Q: What does HISS give for two H atoms trapped in an O vacancy in low-density amorphous InGaZnO4 (ρ = 4.75 g/cm³) (average over sites, Fermi energy at the conduction band bottom, with respect to ½O2 and ½H2) (remark: a learned potential made the glass; not checked against measurements)?
A: The formation energy (charge +2) is 4.07 eV and the formation energy (charge 0) is 3.78 eV.

Task: estimate the DD-RSH-CAM result for the Pb_Si defect in low quartz (SiO2) (remark: spin-orbit coupling matters here, and is left out; the host's gap may be too wide).
Answer: transition level above valence band (+1/0) 2.30 eV, transition level below conduction band (+1/0) 8.63 eV, transition level above valence band (0/-2) 7.02 eV and transition level below conduction band (0/-2) 3.91 eV